Calculated properties

Compound, Space group, Method, Result
La2Pd6Ga, "R-3m, #166", r2SCAN, mean Bader basin volume (La) 20.3 Å³; mean Bader basin volume (Pd) 19.6 Å³; mean Bader basin volume (Ga) 13.5 Å³
C16H8F8I4S2, "P-1, #2", r2SCAN+rVV10, mean Bader basin volume (C) 9.1 Å³; mean Bader basin volume (H) 6.2 Å³; mean Bader basin volume (S) 23.5 Å³; mean Bader basin volume (I) 42.2 Å³; mean Bader basin volume (F) 15.7 Å³
C16H20N10O4S2Zn, "P-1, #2", r2SCAN+rVV10, mean Bader basin volume (Zn) 9.2 Å³; mean Bader basin volume (C) 9.1 Å³; mean Bader basin volume (O) 17.3 Å³; mean Bader basin volume (N) 14.9 Å³; mean Bader basin volume (H) 4.4 Å³; mean Bader basin volume (S) 32.4 Å³
anti-ReO3-type Na3N, -, r2SCAN+rVV10, mean Bader basin volume (Na) 16.3 Å³; mean Bader basin volume (N) 54.6 Å³